{"formula": "atomic H adsorbed on Al/Ni-terminated NiAl(110) precovered with 6.4 Al(CH3) per nm²", "case": "0.94 nm² of surface per periodic cell", "xc": "optB88-vdW//rev-vdW-DF2", "remark": "the same calculation in rev-vdW-DF2 missed its lab check on clean surfaces", "H2(g)-referenced formation energy [eV]": -0.01, "E_ads − E_ads(clean surface), positive if weaker [eV]": 0.23}
{"formula": "C2 on Si-terminated Mo3Si(110)", "xc": "RPBE//rev-vdW-DF2", "remark": "the same calculation in rev-vdW-DF2 missed its lab check", "E_f (vs. CH4(g), H2(g)) [eV]": 4.11}
{"formula": "CCCH2CH(O)CC adsorbed on the W (110) facet", "xc": "r²SCAN+rVV10//rev-vdW-DF2", "remark": "the same calculation in rev-vdW-DF2 missed its lab check", "formation energy E_f with respect to gaseous CH4, H2O and H2 [eV]": 4.12}
{"formula": "MoI2* on N-precovered Mo(110), 10.7 N nm⁻²", "case": "1.12 nm² of surface per periodic cell", "xc": "RPBE//rev-vdW-DF2", "remark": "the same calculation in rev-vdW-DF2 missed its lab check on clean surfaces; the surface itself rearranges; the layer has a lower arrangement that the search missed", "E_f [reference phases: Mo(s), HI(g), H2(g)] [eV]": -2.52}
{"formula": "SiH3SiH2* on Si-precovered Ru(0001), 11.8 Si nm⁻²", "case": "1.02 nm² of surface per periodic cell", "xc": "optB88-vdW//rev-vdW-DF2", "remark": "the same calculation in rev-vdW-DF2 missed its lab check on clean surfaces; the surface itself rearranges; the layer rearranges into a lower form than its reference", "E_f (vs. SiH4(g), H2(g)) [eV]": -1.07}
{"formula": "monatomic hydrogen adsorbed on the (100) facet of CoSi terminated by both Co and Si after adsorption of 15.4 silicon atoms per square nanometer", "case": "1.17 nm² of surface per periodic cell", "xc": "r²SCAN+rVV10//rev-vdW-DF2", "remark": "the same calculation in rev-vdW-DF2 missed its lab check on clean surfaces; the surface itself rearranges; the layer rearranges into a higher form than its reference, and a lower one may exist; the slab's lower magnetic state isn't used", "H2(g)-referenced formation energy [eV]": -0.49, "E_ads − E_ads(clean surface), positive if weaker [eV]": -0.21}
{"formula": "CC(O)O adsorbed on Ir(111)", "xc": "optB88-vdW//rev-vdW-DF2", "remark": "the same calculation in rev-vdW-DF2 missed its lab check", "formation energy E_f with respect to gaseous CH4, H2O and H2 [eV]": 3.37}
{"formula": "H* on Rh(111) with 7.0 pre-adsorbed SiCl* per nm²", "case": "1.01 nm² of surface per periodic cell", "xc": "r²SCAN+rVV10//rev-vdW-DF2", "remark": "the same calculation in rev-vdW-DF2 missed its lab check on clean surfaces; the slab's lower magnetic state isn't used", "H2(g)-referenced formation energy [eV]": -0.65, "E_ads − E_ads(clean surface), positive if weaker [eV]": -0.02}
{"formula": "chlorine interstitial (Cl_i) in amorphous In2O3", "case": "averaged over sites, Fermi level at EC, chemical potential from ½Cl2", "xc": "DFT-HSE06", "remark": "a learned potential made the glass; not checked against measurements", "defect formation energy, q = -1 [eV]": -0.18}
{"formula": "Cl on O's site in amorphous In-Ga-Zn oxide (In:Ga:Zn = 1:1:4)", "case": "mean over sites, Fermi level at the conduction band minimum, against ½Cl2 and ½O2", "xc": "HSE06 (relaxed in HSE06)", "remark": "a learned potential made the glass; not checked against measurements; some of its traps are shallow in r2SCAN, and may ionise in a larger cell", "defect formation energy, q = -1 [eV]": 2.77}
{"formula": "substitutional F on the O site in amorphous Ga-Zn-O (Ga:Zn = 1:5)", "case": "O site with original O–Zn bond lengths of 1.82, 2.05, 2.12 and 2.18 Å, EF at the CBM, referenced to ½F2 and ½O2", "xc": "HSE06 (relaxed in HSE06)", "remark": "a learned potential made the glass; not checked against measurements; one site in one model", "defect formation energy, q = +1 [eV]": -0.64, "defect formation energy, q = -1 [eV]": -0.34}
{"formula": "CH3N(C)CHCH2 adsorbed on Al/Co-terminated CoAl(110)", "xc": "rev-vdW-DF2", "remark": "this method missed its lab check", "formation energy E_f with respect to gaseous CH4, NH3 and H2 [eV]": 3.87}
{"formula": "interstitial N2 molecule in a-InGaZnO of composition In:Ga:Zn = 1:3:2", "case": "relative to N2 gas with EF at the conduction band minimum, for a void-adjacent site whose q = 0 configuration is molecular N2 with neither N metal-bound", "xc": "DFT-r2SCAN", "remark": "a learned potential made the glass; not checked against measurements; without dispersion; one site in one model", "defect formation energy, q = 0 [eV]": 0.75}
{"formula": "CH3C(CH)N(ads) on hex. MoSi2(10-11) (Si-term.)", "xc": "r²SCAN+rVV10//rev-vdW-DF2", "remark": "the same calculation in rev-vdW-DF2 missed its lab check", "formation energy E_f with respect to gaseous CH4, NH3 and H2 [eV]": 2.57}
{"formula": "Mo(CH3NCH2)(N(CH3)2) adsorbed on Si-terminated Mo5Si3(110)", "xc": "r²SCAN+rVV10//rev-vdW-DF2", "remark": "the same calculation in rev-vdW-DF2 missed its lab check", "formation energy taking Mo(s), CH4(g), NH3(g) and H2(g) as the reference states [eV]": 3.30}
{"formula": "Si on C's site near the interface of SiO2 on the polar faces of 4H-SiC", "case": "0.4 Å into the 4H-SiC from interface 2, the C face, (000-1), of 4H-SiC against SiO2, at a site bonded to 4 Si, Fermi level at the VBM of 4H-SiC, against Si and graphite", "xc": "DFT-r2SCAN", "remark": "one site in one model; includes a wider rearrangement of the stack; not converged with the cell's size; not checked against measurements", "formation energy (q = -2) [eV]": 10.06}